Simulation summary

| Compound | Functional | Remark | Thermochemical threshold at 0 K [eV] |
|---|---|---|---|
| gas-phase dissociative ionization e⁻ + AlMe2(OiPr) → AlMe(OiPr) + CH3⁺ + 2 e⁻ | r2SCAN-D4//ωB97X-D3(BJ) | not checked against measurements | 13.40 |
| the gas-phase dissociative ionization e⁻ + IrF3(NH2) → IrF3 + NH2⁺ + 2 e⁻ | PBE0-D3(BJ)//ωB97X-D3(BJ) | not checked against measurements | 14.28 |